Calculated properties

We ran binary-encounter-Bethe (BEB) theory on G0W0 levels//ωB97X-D3(BJ) on gaseous Fe(CO)4(CNMe) (name: tetracarbonyl(methyl isocyanide)iron) (remark: not checked against measurements) and found that its peak total electron-impact ionization cross section is 22.8 Å² and its electron energy at the peak of the ionization cross section is 92 eV.

When gaseous InH(OiPr) (name: hydrido(isopropoxo)indium) is calculated with binary-encounter-Bethe (BEB) theory on G0W0 levels//ωB97X-D3(BJ) (remark: this method missed its lab check), the peak total electron-impact ionization cross section is 15.7 Å².